Simulation summary

interface between crystalline Ta3ZrC4 and hafnium oxide, interfacial oxygen 2 nm⁻² by DFT (r2SCAN) (remark: a learned potential made the glass) => work function of the separated electrode 5.489 eV, W_sep (unrelaxed) 3.688 J m-2
crystalline W3HfN4 on amorphous Al2O3 with 7 O/nm² between them by DFT (r2SCAN) (remark: a learned potential made the glass) => work function of the separated electrode 5.772 eV
crystalline TaZrN2 on amorphous ZrO2 with 7 O/nm² between them by DFT (r2SCAN) (remark: a learned potential made the glass) => work function of the separated electrode 5.320 eV
interface between crystalline Zr3TiN4 and zirconia, interfacial oxygen 4.5 nm⁻² by DFT (r2SCAN) (remark: a learned potential made the glass) => work function of the separated electrode 5.425 eV
interface between Cd3La and alumina by DFT (r2SCAN) (remark: a learned potential made the glass) => work function of the separated electrode 2.732 eV, W_sep (unrelaxed) 1.972 J m-2
interface between Nb3Fe and zirconia by DFT (r2SCAN) (remark: a learned potential made the glass) => work function of the separated electrode 3.826 eV, W_sep (unrelaxed) 3.392 J m-2
interface between Ir3Ru and hafnium oxide by DFT (r2SCAN) (remark: a learned potential made the glass) => work function of the separated electrode 4.852 eV, W_sep (unrelaxed) 2.032 J m-2
interface between largely disordered Zr3Ir and alumina, interfacial oxygen 2 nm⁻² by DFT (r2SCAN) (remark: a learned potential made the glass) => work function of the separated electrode 3.506 eV, W_sep (unrelaxed) 3.332 J m-2
crystalline Zr3WC4 on amorphous HfO2 with 4.5 O/nm² between them by DFT (r2SCAN) (remark: a learned potential made the glass) => work function of the separated electrode 4.783 eV
interface between crystalline OsZn and alumina by DFT (r2SCAN) (remark: a learned potential made the glass) => work function of the separated electrode 4.870 eV, W_sep (unrelaxed) 1.280 J m-2
interface between largely disordered Zr3Ni and hafnium oxide, interfacial oxygen 7 nm⁻² by DFT (r2SCAN) (remark: a learned potential made the glass) => work function of the separated electrode 3.564 eV
crystalline Be on amorphous ZrO2 with 4.5 O/nm² between them by DFT (r2SCAN) (remark: a learned potential made the glass) => work function of the separated electrode 3.935 eV, W_sep (unrelaxed) 3.293 J m-2
interface between crystalline V3MoN4 and hafnium oxide, interfacial oxygen 4.5 nm⁻² by DFT (r2SCAN) (remark: a learned potential made the glass) => work function of the separated electrode 5.927 eV
largely disordered SrTl on amorphous HfO2 by DFT (r2SCAN) (remark: a learned potential made the glass) => work function of the separated electrode 2.662 eV, W_sep (unrelaxed) 2.406 J m-2
interface between Pt3Pb and hafnium oxide by DFT (r2SCAN) (remark: a learned potential made the glass) => work function of the separated electrode 4.283 eV, W_sep (unrelaxed) 0.774 J m-2
interface between crystalline TiVC2 and alumina, interfacial oxygen 4.5 nm⁻² by DFT (r2SCAN) (remark: a learned potential made the glass) => work function of the separated electrode 4.789 eV